Simulation summary

r²SCAN+rVV10 gives Ag_i in Mg3Te2Se (space group #9) (remark: may include the filling of a band) a binding energy for single-Ag insertion of -2.40 eV. r2SCAN predicts that the ScTi9N9 (-121) surface (space group #2) (remark: on (−121), O next to Sc, H to N) has a r2SCAN dissociative adsorption energy of H2O (adjacent fragments) of -0.68 eV. QSGW with the vertex predicts that ZnGeAsP (space group #24) has a fundamental gap from vertex-corrected quasiparticle self-consistent GW of 1.69 eV and a minimum direct band gap from QSGW with vertex corrections of 1.69 eV. r2SCAN gives the MnFe4Si3 (001) surface (space group #38) (slab: large) a r2SCAN-calculated adsorption energy E_ads for COOH of -1.24 eV, a r2SCAN-calculated adsorption energy E_ads for HCOO of -1.56 eV and a r2SCAN adsorption energy difference (COOH minus HCOO) of 0.318 eV. r2SCAN predicts that Cs6OBr4 (space group #167) has an E_form of -1.80 eV atom⁻¹. HSE06 predicts that Ba2ZnF6 (space group #139) has an E_form of -3.51 eV atom⁻¹. band alignment (HSE06, as a correction to r²SCAN+rVV10) predicts that the Sr2ScRuO6 (100) surface (space group #12) (remark: from the mean of two faces 1.8 eV apart; about 1.6 eV more on a face of like energy) has a HSE06 hole injection barrier from InP at the lowest-energy surface of -0.18 eV. r2SCAN gives IrZn16Sn15As24N8 (space group P1) a theoretical VBM–CBM gap of 0.00 eV. r2SCAN predicts that the Hf2TaC2 (10-1) surface (space group #15) has a surface energy γ of 2.10 J/m2. r2SCAN gives the (010) surface of TmAgMo2O8 (space group P2/c) (remark: 4f levels left out) an ionization potential (semilocal DFT) of 7.45 eV and an EA (semi-local DFT) of 5.69 eV. r2SCAN predicts that Y5Mo2O12 (space group C2/m) has a modulus of elasticity in shear of 78 GPa and an elastic modulus of 203 GPa. r2SCAN predicts that the (001) surface of Ca3Al2O6 (space group I4/mmm) has an EA (semi-local DFT) of 1.15 eV and an ionization potential (semilocal DFT) of 4.36 eV. r2SCAN gives MgCo4P12O36 (space group P1) a bulk modulus of 83 GPa. r2SCAN gives NaCu4S4 (space group #164) an E_form of -0.48 eV atom⁻¹. r²SCAN+rVV10 gives CuMg3Hg12S16 (space group #217) a theoretical density of 6.52 g/cm3, a signed distance to the hull of all other phases (positive above) of 65 meV per atom, an atomisation energy per atom of 2.57 eV atom⁻¹ and a N(EF) of 0.29 per eV per atom. r2SCAN gives an isolated Mn solute atom in hcp Hf an E_sol(Mn_Hf) of 0.31 eV, a Hf-site substitutional solution enthalpy of Mn at solute saturation of 0.60 eV and a change in supercell volume on replacing one hafnium atom with manganese of -6.4 Å3. r²SCAN+rVV10 predicts that Sc2SbI2 (space group #166) has a theoretical density of 5.11 g/cm3, a signed distance to the hull of all other phases (positive above) of -33 meV per atom, an atomisation energy per atom of 4.12 eV atom⁻¹ and a N(EF) of 0.37 per eV per atom. r2SCAN gives Pd16C (space group #229) (no spin) an E_form of 0.03 eV atom⁻¹. HSE06 gives La5AuTe4 (space group #139) a theoretical VBM–CBM gap of 0.00 eV. LDA gives the (011) surface of TaSn2 (space group Fddd) a work function φ of 4.43 eV. r2SCAN gives LiMgPdSb (space group #216) a mean atomic volume of 17.2 Å^3/atom. r2SCAN predicts that Pr2Ti3O8Cl2 (space group Pbcn) has an E_form of -3.35 eV atom⁻¹. r2SCAN gives MoRu3P2 (space group #31) a bulk modulus of 273 GPa. r2SCAN gives the Sc3SnB (100) surface (space group #221) a surface energy γ of 1.42 J/m2.